bixbyite In2O3 (Ia-3), Mo on In's site next to N on O's site, charge +1, spin 1/2, on the In site with 6 O at a mean 2.19 Å, about C1 symmetry, nucleus: In with 6 O at 2.17 to 2.25 Å, 3.44 Å from the atom with the most spin; r2SCAN on HSE06 geometries (remark: the isotropic part lacks core polarization); isotropic part of the ¹¹⁵In hyperfine interaction: 56.1 MHz; b(¹¹⁵In) (A∥ = a + 2b): 0.97 MHz